Computed values

formula  space group  system  theory  remark  result
α-Al₂O₃  -  Si in an interstitial position (Siᵢ), defects of charge +2 at 1×10²⁰ cm⁻³, no scattering by free electrons or holes, mean over crystal directions  PBEsol (partly with r2SCAN force constants) + T-matrix and Boltzmann transport  the same calculation in r2SCAN missed its lab check on dopants that give free carriers; the defect's scattering is probably a little low  κL (300 K, massless defect, IFC perturbation only) 24.1 W/(m·K)
amorphous Ga-Zn oxide (Ga:Zn = 1:2)  -  Zn atom (bonded to 4 O; 3.54 Å from the defect) at an O vacancy (charge +2; the missing O was bonded to 1 Ga and 2 Zn; nearest metals Zn at 1.7 Å, Ga at 2.6 Å, Zn at 3.1 Å, Zn at 3.2 Å and Ga at 3.3 Å)  LAK on r2SCAN geometries  such values missed their lab check; a learned potential made the glass  ⁶⁷Zn C_Q 14.3 MHz
third activated complex of the reaction in which an aqueous OH⁻ ion breaks the silicon–oxygen bond of the SiO₂ model compound Si(OH)F₂-OSiH₃  -  6 further explicit waters, etchant at 1 mol/L, associative path; at this point: Si-O breaks  ωB97M-V/SMD//B3LYP-D4  -  Si(central)–O(leaving) Wiberg index 0.13; partial charge on the central Si from IAO population analysis 2.01 e; IAO charge q(O) of the leaving atom -1.04 e
Si(111), with one OH on each top Si atom  -  ordered monolayer of the aminosilane C14H16F17NSi (O-H* + R-SiMe2(NMe2) → O-SiMe2R* + HNMe2, R = 1H,1H,2H,2H-perfluorodecyl), 2.23 molecules per nm², 2 per cell  rev-vdW-DF2  this kind of calculation missed its lab check; such changes were mostly too negative  ΔΦ (vacuum level shift, no band bending) 0.49 eV
GaAlAs₂ (P-4m2) with a substitutional Mg concentration of 6.8×10²⁰/cm³ (6.25% of Ga lattice sites)  -  ordered-alloy model without spin-orbit coupling, periodic arrangement of neutral dopant atoms, undoped bulk r2SCAN cell dimensions  r2SCAN  not checked against measurements  impurity scattering potential for holes (rms matrix element times cell volume) at q = 0.55 Å⁻¹ and 0.21 eV from the valence band edge 9 eV Å³
low-cristobalite SiO₂ (101) facet terminated by single silanols at 4.9/nm²  -  O atom (in C9H24N3O3Zr; bonded to O and C; accepting 2 H bonds from O) of the adsorbed product of the step O-Zr(NEtMe)3* + O3 → O-Zr(NEtMe)2(NMeCHMe-OOOH)* (earlier: Zr(NEtMe)4 binds at O-H and loses NEtMe as HNEtMe), adsorbate coverage of 0.61 per nm²  r2SCAN on r2SCAN+rVV10 geometries  the product may have lower forms; less sure, as electrons probably drifted into a level that the hole pulls down  Bader charge on O in the core-hole state, including the charge of the hole -0.32 e; increase in the adsorbate's Bader electron population with the core hole (an overestimate of the charge transfer) 0.11
Hf₀.₅Zr₀.₅O₂:Y,H (antipolar Pbca, Y = 6.25% of cations, H = 3.12% of anions)  -  zero pressure, one Hf₁₅Zr₁₅Y₂O₆₂H₂ SQS  r2SCAN  not checked against measurements  calculated E_gap (counting any defect levels) 4.46 eV
h-BN  -  Si–C defect pair (Si_{B}–C_{B}), C1-symmetric configuration, charge 0, at the experimental lattice  r2SCAN  -  length of the shortest C–N bond at the defect center 1.325 Å; total magnetic moment (spin contribution) 0 μB
the product complex of the gas-phase ligand exchange Ir(CH2CHCH2)(CO)3 + SiH3N(CH3)2 → Ir(N(CH3)2)(CO)3 + SiH3CH2CHCH2  -  singlet  PBE0-D3(BJ)//ωB97X-D3(BJ)  not checked against measurements  enthalpy relative to the separated reactants at 298 K 53.1 kJ mol⁻¹
tetragonal HfO₂  -  C in an interstitial position (Cᵢ)  r2SCAN  -  shortest C–O bond length, q = -2 1.43 Å
polar o-HfO₂ co-doped on the cation sublattice with Sc (12.5%) and W (6.25%)  -  zero pressure, one Hf₂₆Sc₄W₂O₆₄ SQS  HSE06  not checked against measurements  calculated E_gap (counting any defect levels) 3.87 eV
SiCl₃N(CH₃)₂* dissociation to SiCl₂N(CH₃)₂* and Cl* on NiSi(010) with mixed Ni/Si termination (indexed with b < a < c)  -  -  rev-vdW-DF2  -  Si-Cl bond length in the transition state (breaking bond) 2.09 Å; magnitude of the imaginary frequency at the transition state in the rigid-slab approximation 53 cm⁻¹; net Bader charge of the adsorbate at the transition state -0.30 e; change in forward activation energy on including zero-point energy -0.01 eV
Al(N(CH3)2)3 adsorbed on Al/Ni-terminated NiAl(110) precovered with 2.4 acac per nm²  -  1.64 nm² cell, acac: acetylacetonate  rev-vdW-DF2  -  adsorbate net charge from Bader charge analysis -0.37 e; adsorption-induced work function change -0.13 eV; largest harmonic frequency of the adsorbed species 3079 cm⁻¹
amorphous Ga2O3  -  O atom (bonded to 3 Ga; 3.49 Å from the defect) at an O vacancy holding two H (charge 0; as two H on metals; the missing O was bonded to 3 Ga; nearest metals Ga at 1.8 Å, Ga at 1.9 Å, Ga at 2.0 Å, Ga at 2.8 Å and Ga at 3.2 Å)  HSE06 on r2SCAN geometries  such values missed their lab check; a learned potential made the glass  oxygen-17 quadrupolar coupling C_Q 7.51 MHz
H loss from SiH₃Cl* to give SiH₂Cl* and H* on the Si-terminated (112) facet of tetragonal-phase WSi₂ already carrying 12.9 O adatoms per nm²  -  1.24 nm² surface supercell  r2SCAN+rVV10//rev-vdW-DF2  the same calculation in rev-vdW-DF2 missed its lab check on clean surfaces' barriers; the surface itself rearranges; it may split as it lands; may include a further rebuilding of the surface  reaction barrier measured from the adsorbed reactant 1.18 eV
pristine Cu₂O(111)  -  B atom (in B2H6; bonded to 3 H, and to O of the surface) of reacted B2H6 (rearranged), adsorbate coverage of 0.81 per nm²  r2SCAN ΔSCF on r2SCAN+rVV10 geometries  not checked against measurements; another termination may be more stable; the surface is metastable, as it has a lower form; includes a rearrangement of the slab; other products may be lower  ΔBE_initial-state(B 1s) vs. B bonded to 4 H and B in B₂H₆(g) 0.47 eV
CH₃CHI adsorbate on Rh(111) precovered with ethylcyclopentadienyl at an areal density of 1.9 nm⁻²  -  1.57 nm² surface supercell  optB88-vdW//rev-vdW-DF2  the same calculation in rev-vdW-DF2 missed its lab check on clean surfaces  formation energy E_f with respect to gaseous CH₄, HI and H₂ 0.91 eV
short-circuited Ru(0001)/Hf₀.₅Zr₀.₅O₂(111)/Ru(0001) capacitor with a polar Pca2_1 film  -  6 cation planes thick, ordered alloy, hcp Ru strained to fit the film, abrupt single-domain model, polarization counted from cubic fluorite, with Zn in place of all the outermost cations and 1 O removed for each outermost cation at its top interface, polarized toward the top interface  LDA on r2SCAN+rVV10 geometries  the same calculation in HSE06 missed its lab check  electron barrier height for polarization directed away from the interface 1.54 eV; electron Schottky barrier height with polarization pointing toward the interface 2.24 eV; hole barrier height for polarization directed away from the interface 2.42 eV; Schottky barrier for holes ΦBp (P toward the contact) 1.72 eV
carbon diffusion in the Ru lattice  -  -  r2SCAN+rVV10  the same calculation in r2SCAN missed its lab check  total activation energy for diffusion 1.49 eV
amorphous indium-gallium oxide (2:1 In:Ga)  -  In atom (bonded to 5 O; 2.92 Å from the defect) at an O vacancy holding one H (charge +1; as H on metal; the missing O was bonded to 1 In and 2 Ga; nearest metals Ga at 1.9 Å, Ga at 2.5 Å, In at 2.6 Å, In at 2.9 Å and Ga at 3.6 Å)  r2SCAN  not checked against measurements; a learned potential made the glass; without the cell's charged background, about 0.2 eV higher per unit of positive charge; with the core hole its sign may differ  initial-state contribution to the In 1s binding energy shift from the average over In atoms in the defect-free film 0.49 eV; In 1s BE shift (initial state only, same atom, defective minus pristine) 0.05 eV
cubic GaP  F4̄3m  under (111)[1̄1̄2] shear, all other stress components relaxed  r2SCAN  -  shear-induced dilatation at 21% shear strain -0.2 %; shear-induced dilatation at 24.5% shear strain -0.1 %; shear-induced dilatation at 28% shear strain 0.0 %; shear-induced dilatation at 30.2% shear strain 0.1 %; shear-induced dilatation at 31.5% shear strain 0.2 %; shear-induced dilatation at 33.2% shear strain 0.3 %
Ir in place of one Pt atom in the top plane of the Pt(111) surface  -  -  rev-vdW-DF2  this method missed its lab check on pure metals  energy to replace one platinum atom with iridium using the elemental solids as reservoirs 0.63 eV; segregation energy E_seg with respect to the same type of site at a depth of 4.6 Å (negative if this site is favoured) 0.42 eV
single aluminum atom on the (100) face of silver  -  -  transition-state theory on r2SCAN+rVV10  this method missed its lab check on barriers; the prefactor is assumed, and may be tenfold off  exchange rate per path with a surface atom at 25 °C 170000 s⁻¹; exchange rate per path with a surface atom at 100 °C 5.7e+06 s⁻¹; exchange rate per path with a surface atom at 250 °C 3.1e+08 s⁻¹; exchange rate per path with a surface atom at 400 °C 2.8e+09 s⁻¹
surface reaction CH₃C(O)CHC(CH₂)O* → CH₃CCHC(CH₂)O* + O* over θ-CuAl₂(101) (Al/Cu termination)  -  -  harmonic transition-state theory on RPBE//rev-vdW-DF2  -  log10 kf(200 °C) in s⁻¹ 2.5; log10 kf(300 °C) in s⁻¹ 4.2; log10 kf(400 °C) in s⁻¹ 5.5; log10 of the backward rate constant in site⁻¹ s⁻¹ at 300 °C and unit coverages -0.4
Ca-alloyed RP Sr₅Ti₄O₁₃ (2 Sr → Ca per 2 f.u.)  -  lowest arrangement found, stress-free, space group Cc  LDA  not checked against measurements  calculated E_gap 1.85 eV
reaction Ti(CH3CH(CH3)O)4* → Ti(CH3CH(CH3)O)3(CH3C(CH3)O)* + H* on Si-terminated C54-TiSi2(111) precovered with 4.4 I per nm²  -  1.82 nm² surface supercell  optB88-vdW//rev-vdW-DF2  the same calculation in rev-vdW-DF2 missed its lab check on clean surfaces' barriers; it binds differently on the clean surface  change in transition-state energy from the clean surface, with both energies relative to the gas 1.13 eV
AlClI₃* → AlI₃* + Cl* step on a η2-CuAl(001) slab with Al/Cu termination, Miller indices referred to axes b < c < a  -  -  rev-vdW-DF2  -  Al-Cl bond length in the transition state (breaking bond) 3.03 Å; magnitude of the imaginary frequency at the transition state in the rigid-slab approximation 24 cm⁻¹; net Bader charge of the adsorbate at the transition state -1.30 e; change in forward activation energy on including zero-point energy 0.00 eV
zinc blende InP  -  vacancy–Se defect pair (V_{P}–Se_{P}), charge +1, spin 1/2, about C1 symmetry, nucleus: In with 2 P at 2.62 to 2.70 Å, 1 Se at 3.10 Å and 2 In at 3.14 to 3.29 Å, 3.14 Å from the atom with the most spin  r2SCAN on HSE06 geometries  this charge is never the stable one; the isotropic part lacks core polarization; in a test radical the isotropic part was over 25% off the all-electron value  ¹¹⁵In isotropic hyperfine constant -457 MHz; ¹¹⁵In dipolar hyperfine coupling T (A∥ = A_iso + 2T) 59.2 MHz
amorphous In-Ga-Zn oxide (In:Ga:Zn = 1:1:2)  -  O atom (neighbours Zn at 1.95 Å (which has 4 O), Ga at 1.98 Å (5 O), Zn at 2.08 Å (4 O), In at 2.48 Å (6 O)), defect-free, quenched sample 6, 1 eV broadening, energy scale calibrated to ZnO's measured peak  r2SCAN with a full core hole  not checked against measurements; a learned potential made the glass  absolute height of the 1st of 2 peaks in the oxygen K-edge absorption spectrum 1.27 Mb; O K-edge XAS peak cross-section (peak 2 of 2) 0.40 Mb
bare La₂O₃(0001) in its hexagonal polymorph  -  ordered monolayer of the thiol C4H10S (R-SH → RS* + H*, R = butyl, H* on a surface anion), surface density 4.99 molecules per nm², 2 in each cell  optB88-vdW on rev-vdW-DF2 geometries  not checked against measurements; includes a rearrangement of the surface  average reaction energy per adsorbate (uncoated surface and gas as reference, negative = favourable) -1.29 eV
Mo substituting for Co at the Σ11 (113)[1-10] symmetric tilt grain boundary in fluorite CoSi2  -  1.07 solute atoms per nm²  r2SCAN  not checked against measurements  lowest segregation energy relative to the same kind of site in bulk CoSi₂ (negative if bound) -1.75 eV
aqueous conversion of [Ce(C2F3O2)(H2O)8]²⁺ (tricapped trigonal prismatic, doublet, ligand bound by 1 carboxyl O) to [Ce(C2F3O2)(H2O)7]²⁺ (dodecahedral, doublet, ligand bound by 1 carboxyl O)  -  balanced by liquid water; ligand, in any protonation state: trifluoroacetate  PBE0-D3(BJ)/SMD//B3LYP-D4 with no outer waters  not checked against measurements  standard-state Gibbs free energy change (25 °C) -9.9 kJ mol⁻¹